## RuO4 adsorbed on bare monoclinic HfO2(001), coverage 0.95 per nm², intact
r2SCAN+rVV10 results
remark: the surface is metastable, as it has a lower form; a bond of the surface opens
E_def(surface): 4.85 eV
energy cost of distorting the adsorbate from its free geometry to its adsorbed geometry: 4.75 eV
adsorbate-surface interaction energy E_int at the adsorbed geometry: -12.69 eV
ΔE_c,nl on adsorption (nonlocal dispersion term): -0.57 eV
change in zero-point vibrational energy on adsorption: 0.07 eV
highest adsorbate harmonic frequency: 1045 cm^-1

## SiMe3(NMe2) adsorbed on bare WC(0001), ending in W, intact molecule, surface coverage 1.14 nm^-2
r2SCAN+rVV10 results
remark: at best metastable, as a reacted form is lower in r2SCAN+rVV10
E_def(surface): 0.11 eV
energy cost of distorting the adsorbate from its free geometry to its adsorbed geometry: 0.40 eV
adsorbate-surface interaction energy E_int at the adsorbed geometry: -1.81 eV
ΔE_c,nl on adsorption (nonlocal dispersion term): -0.77 eV

## HNMe2 adsorbed on GaN(0001), with three F for every four top Ga atoms, intact molecule, surface coverage 0.95 nm^-2
r2SCAN+rVV10 results
remark: the slab has an unscreened polarization field; a bond of the surface opens
E_def(surface): 1.20 eV
energy cost of distorting the adsorbate from its free geometry to its adsorbed geometry: 0.11 eV
adsorbate-surface interaction energy E_int at the adsorbed geometry: -3.72 eV
ΔE_c,nl on adsorption (nonlocal dispersion term): -0.34 eV

## O2 adsorbed on bare 4H-SiC(11-20), coverage 0.93 per nm², intact
r2SCAN+rVV10 results
E_def(surface): 0.98 eV
energy cost of distorting the adsorbate from its free geometry to its adsorbed geometry: 1.93 eV
adsorbate-surface interaction energy E_int at the adsorbed geometry: -5.58 eV
ΔE_c,nl on adsorption (nonlocal dispersion term): -0.16 eV
change in zero-point vibrational energy on adsorption: 0.07 eV
highest adsorbate harmonic frequency: 943 cm^-1

## CoCp(CO)2 adsorbed on fluorinated bixbyite In2O3(111), with 3.4 bridging F per nm², coverage 0.56 per nm², intact
r2SCAN+rVV10 results
E_def(surface): 0.15 eV
energy cost of distorting the adsorbate from its free geometry to its adsorbed geometry: 0.11 eV
adsorbate-surface interaction energy E_int at the adsorbed geometry: -1.47 eV
ΔE_c,nl on adsorption (nonlocal dispersion term): -0.57 eV

## InMe3 adsorbed on zinc-blende ZnS(110), with one H2S for each top Zn, a third of them split into SH and H, intact molecule, surface coverage 0.82 nm^-2
r2SCAN+rVV10 results
E_def(surface): 0.08 eV
energy cost of distorting the adsorbate from its free geometry to its adsorbed geometry: 0.11 eV
adsorbate-surface interaction energy E_int at the adsorbed geometry: -1.05 eV
ΔE_c,nl on adsorption (nonlocal dispersion term): -0.33 eV

## ZrCp(NMe2)3 adsorbed on bare GaAs(110), intact molecule, surface coverage 0.74 nm^-2
r2SCAN+rVV10 results
E_def(surface): 0.44 eV
energy cost of distorting the adsorbate from its free geometry to its adsorbed geometry: 1.10 eV
adsorbate-surface interaction energy E_int at the adsorbed geometry: -3.08 eV
ΔE_c,nl on adsorption (nonlocal dispersion term): -0.79 eV

## EtSH adsorbed on Si(111), with one F on each top Si atom, intact molecule, surface coverage 0.87 nm^-2
r2SCAN+rVV10 results
remark: an idealized termination
E_def(surface): 0.18 eV
energy cost of distorting the adsorbate from its free geometry to its adsorbed geometry: 0.02 eV
adsorbate-surface interaction energy E_int at the adsorbed geometry: -0.53 eV
ΔE_c,nl on adsorption (nonlocal dispersion term): -0.24 eV